DFT results

Within r²SCAN with a full core hole, an O atom (neighbours Zn at 1.99 Å (which has 4 O), Zn at 2.05 Å (4 O), In at 2.12 Å (5 O), In at 2.20 Å (6 O)) in a-InGaZnO (In:Ga:Zn = 5:1:6) (defect-free, quenched sample 1, 1 eV broadening, energy scale calibrated to ZnO's measured peak) (remark: such values missed their lab check; a learned potential made the glass) is found to have an onset of the O K-edge absorption (where the cross-section reaches 0.25 Mb) of 531.92 eV, a centroid of the O K-edge absorption (over 528 to 548 eV) of 538.46 eV, a peak energy of the O K-edge absorption (1st of 2 peaks) of 534.3 eV and a peak energy of the O K-edge absorption (2nd of 2 peaks) of 538.5 eV.

Within HSE06 on r²SCAN geometries, a Zn atom (bonded to 4 O; 3.37 Å from the defect) at interstitial H (charge +1; as a hydroxyl; nearest metals Zn at 2.3 Å, Ga at 2.4 Å, Zn at 2.8 Å, Zn at 2.9 Å and Zn at 3.1 Å) in amorphous InGaZnO4 of low density (5.53 g/cm³) (remark: such values missed their lab check; a learned potential made the glass) is found to have a quadrupole coupling C_Q of ⁶⁷Zn of 46.0 MHz.

A C atom (in C9H15Pt; bonded to 3 C and Pt) of the adsorbed product of the step Pt(MeCp)Me3 → C9H15Pt* + H* (Pt(MeCp)Me3 dissociates at a C-H bond of the ring's methyl) on bare Ru(0001) (coverage 0.99 per nm²) was studied in r²SCAN+rVV10 (remark: the product may have lower forms), where its shortest bond length C-C equals 1.45 Å, its longest bond length C-C equals 1.46 Å, its bond length C-Pt equals 2.48 Å and its height above the adsorbate-free surface's top heavy atom equals 2.2 Å.

Within r²SCAN-D4//ωB97X-D3(BJ), vapor-phase SiCl2(OSiH3) splitting into neutral SiCl2 and SiH3O fragments (remark: not checked against measurements) is found to have a bond dissociation energy at 0 K of 3.89 eV.

Within ωB97M-V//ωB97X-D3(BJ), gaseous Ru(CO)2(tBu-dad) (name: dicarbonyl(1,4-di-tert-butyl-1,4-diazabutadiene)ruthenium) (remark: not checked against measurements; a ground state's spin is unsure) is found to have an adiabatic electron affinity of 1.67 eV.

An added Sn atom (bonded to 5 O at 1.97 to 2.11 Å; 1.0 Å into the amorphous InGaZnO4 from the interface) at Sn on Ga's site with added H (charge +2; 0.5 Å into the amorphous InGaZnO4 from the interface) in a stack of amorphous InGaZnO4 capped with amorphous Al2O3 was studied in hybrid DFT (HSE06) (remark: one small model of the interface; includes a wider rearrangement of the stack; atoms move off their sites), where its intrinsic-atomic-orbital (IAO) charge of Sn (ground state) equals 1.78 e.

the elementary step *SiHCl → *SiCl + *H on tetragonal-phase MoSi2(110) with mixed Mo/Si termination was studied in optB88-vdW//rev-vdW-DF2 (remark: not checked against measurements), where its reaction energy (each species adsorbed separately) equals 0.05 eV.

Ru at an interstitial site in 2H-WSe2 was studied in r²SCAN+rVV10 with HSE06 band edges (remark: a lower state may be missing; a charge may not be stable), where its highest stable charge equals 2 e and its lowest stable charge equals -2 e.